TaTi2C2N (space group P3m1); DFT-PBEsol; cell volume per atom 10.1 Å³ per atom
Li4CaSb2 (space group R-3m); HSE12; computed band gap 1.43 eV
tetragonal ordered Hg0.8Zn0.2S (space group I-4m2), fixed Cd4ZnS5 cell; r²SCAN+rVV10; computed minimum direct band gap 0.181 eV
monoclinic Sn2CdO2Cl2 (space group C2/m), fixed Sn2ZnO2Cl2 cell; rVV10; computed minimum direct band gap 1.867 eV
rhombohedral CaYB2O6 (space group R-3); DFT-r2SCAN; calculated density 3.334 g/cm^3; mean nearest-neighbour (NN) spacing 1.558 Å; lattice parameter a 5.008 Å; c 16.97 Å; mean distance between the calcium site and the 6 closest atoms 2.367 Å
orthorhombic SiC (space group Imm2); HSE03; computed band gap 1.04 eV; vs experimental value: SiC (6H, P63mc): band gap 3.02 eV
beta-PtO2 (space group Pnnm), under uniaxial strain of -1.5% in the [001] direction; DFT-HSE06; first-shell O bond distance (max.) 1.991 Å; average transverse strain 0.471 %
orthorhombic ordered K0.75Rb0.25F2 (space group Immm); PET-MAD-S 1.6 (machine-learned potential); ΔE_f -1.86 eV atom⁻¹